{"formula": "Zn5RuY6", "sg": "Cmmm", "xc": "r²SCAN", "remark": "metallic, and in good metals electrons carry most of the heat", "Pugh's ductility index (B/G)": 1.89, "P-wave velocity V_P [km s⁻¹]": 4.50, "S-wave velocity V_S [km s⁻¹]": 2.51, "v_m [km s⁻¹]": 2.79, "Debye characteristic temperature [K]": 297, "κ_ph,min [W/m·K]": 0.67}
{"formula": "FeLaN3", "sg": "C2/m", "xc": "r²SCAN", "Pugh's ductility index (B/G)": 4.87, "P-wave velocity V_P [km s⁻¹]": 4.70, "S-wave velocity V_S [km s⁻¹]": 1.89, "v_m [km s⁻¹]": 2.14, "Debye characteristic temperature [K]": 253, "κ_ph,min [W/m·K]": 0.74}
{"formula": "Rh6TaTi", "sg": "P4/mmm", "xc": "r²SCAN", "remark": "metallic, and in good metals electrons carry most of the heat", "Pugh's ductility index (B/G)": 1.73, "P-wave velocity V_P [km s⁻¹]": 6.21, "S-wave velocity V_S [km s⁻¹]": 3.54, "v_m [km s⁻¹]": 3.94, "Debye characteristic temperature [K]": 484, "κ_ph,min [W/m·K]": 1.3}
{"formula": "MnO2F4", "sg": "P-1", "xc": "r²SCAN+rVV10", "remark": "metallic, and in good metals electrons carry most of the heat", "Pugh's ductility index (B/G)": 2.04, "P-wave velocity V_P [km s⁻¹]": 3.61, "S-wave velocity V_S [km s⁻¹]": 1.97, "v_m [km s⁻¹]": 2.19, "Debye characteristic temperature [K]": 281, "κ_ph,min [W/m·K]": 0.78}